Simulation summary

| Crystal | Symmetry | Case | Functional | Electronic density of states near the Fermi level (within about 0.4 eV) [states/eV per atom] |
|---|---|---|---|---|
| tetragonal Ba3GaO5 | I4/mcm | - | HSE06 hybrid DFT | 0.740 |
| cubic Ba4ScNb3O12 | Im-3m | neutral O self-interstitial, simulation box of 40 atoms | r2SCAN meta-GGA | 0.180 |